Q: What does HSE06 give for tantalum manganese phosphide (TaMn2P2) (I4/mmm, tetragonal) (fixed ZrMn2P2 cell)?
A: The computed electronic band gap is 0.00 eV.

Task: estimate the PBEsol result for RbNaZn3O4 (Cm).
Answer: computed electronic band gap 1.19 eV

Task: estimate the PBEsol+SOC result for neptunium rhodium germanide (NpRh2Ge2) (I4/mmm, tetragonal) (+4.5% [001] uniaxial strain, lateral dimensions fixed).
Answer: computed electronic band gap 0.00 eV

Q: What does HSE06 give for lanthanum rhodium indium germanide (La2RhIn4Ge2) (I4/mmm, tetragonal)?
A: The computed electronic band gap is 0.00 eV.